Simulation summary

Q: What does PBE with spin-orbit coupling, by independent particles and with the shift to HSE06's gap, where absorption reaches 1 per μm give for IrTe₆Cl₃ in R3̄c, #167 (gap: HSE06, wavelength: 589, thickness: 500) (remark: by direct transitions alone, 0.43 eV above the indirect gap)?
A: The photon energy at which absorption reaches 1 per μm with spin-orbit coupling is 1.79 eV.

Task: estimate the PBE with spin-orbit coupling, by independent particles and with the shift to HSE06's gap, where absorption reaches 1 per μm result for Tl₂Au₄Se₃ in Pmmn, #59 (gap: HSE06, wavelength: 589, thickness: 500).
Answer: photon energy at which absorption reaches 1 per μm with spin-orbit coupling 1.45 eV

Q: What does PBE with spin-orbit coupling, by independent particles and with the shift to HSE06's gap, where absorption reaches 1 per μm give for PtS₂ in P2₁/c, #14 (gap: HSE06, wavelength: 1550, thickness: 500) (remark: by direct transitions alone, 0.18 eV above the indirect gap)?
A: The photon energy at which absorption reaches 1 per μm with spin-orbit coupling is 2.57 eV.

Task: estimate the r²SCAN with spin-orbit coupling, by independent particles and with the shift to HSE06's gap, where absorption reaches 1 per μm result for AgReO₄ in I4₁/a, #88 (gap: HSE06, wavelength: 1550, thickness: 500) (remark: by direct transitions alone, 0.13 eV above the indirect gap).
Answer: photon energy at which absorption reaches 1 per μm with spin-orbit coupling 3.66 eV